DFT results

Formula, Symmetry, System, Functional, Remark, Result
copper dialuminide, I4/mcm, P hopping between interstitial positions, DFT (r2SCAN), not checked against measurements, activation barrier for 3D migration neglecting zero-point vibrational energy 1.56 eV; activation barrier for 3D migration including zero-point vibrational energy 1.54 eV
copper, Fm-3m, "solute element Sn at the (111)-oriented free surface, unreconstructed, with the B step (close-packed, with a triangular microfacet), on the vicinal (332) surface with terraces 11.7 Å wide, one Sn per 7.6 Å of step, with Sn in place of a top-layer Cu atom at the step's foot", DFT-PBEsol, -, height relative to the unrelaxed step edge -1.80 Å; in-plane offset Δx from the unrelaxed step edge in the step-down direction 0.93 Å; d_min(Sn-Cu) 2.54 Å